Simulation summary

[PET-MAD-S 1.6 (machine-learned potential)] RaAu2Cl6 (Immm) (remark: without LO-TO splitting): highest Γ-point phonon frequency = 308 cm^-1